{"compound": "Ni2Al3", "space_group": "P-3m1", "system": "dissolved V, rich limits set by the pure elements or spontaneous vacancies, ignoring other compounds", "method": "optB86b-vdW on r2SCAN geometries", "remark": "the same calculation in r2SCAN missed its lab check; this route is in doubt", "activation energy for Ni-vacancy-mediated diffusion at equilibrium under Ni-rich conditions, referenced to the most stable site [eV]": 5.81, "Ni-rich equilibrium activation enthalpy of diffusion via V_Al, with its most stable site as the zero of energy [eV]": 2.53, "Al-rich equilibrium activation enthalpy of diffusion via V_Ni, with its most stable site as the zero of energy [eV]": 2.01, "activation energy for Al-vacancy-mediated diffusion at equilibrium under Al-rich conditions, referenced to the most stable site [eV]": 3.88}
{"compound": "cubic Ni3Si", "space_group": "Pm-3m, No. 221", "system": "Cd impurity, rich limits set by the pure elements or spontaneous vacancies, ignoring other compounds", "method": "optB86b-vdW on r2SCAN geometries", "remark": "the same calculation in r2SCAN missed its lab check; this route is in doubt", "activation energy for Ni-vacancy-mediated diffusion at equilibrium under Ni-rich conditions, referenced to the most stable site [eV]": 3.44, "Si-rich equilibrium activation enthalpy of diffusion via V_Ni, with its most stable site as the zero of energy [eV]": 1.67}
{"compound": "orthorhombic Ni2Si", "space_group": "Pnma, No. 62", "system": "Mn impurity, rich limits set by the pure elements or spontaneous vacancies, ignoring other compounds", "method": "r2SCAN meta-GGA", "remark": "this method missed its lab check", "activation energy for Ni-vacancy-mediated diffusion at equilibrium under Ni-rich conditions, referenced to the most stable site [eV]": 3.50, "Si-rich equilibrium activation enthalpy of diffusion via V_Ni, with its most stable site as the zero of energy [eV]": 1.70}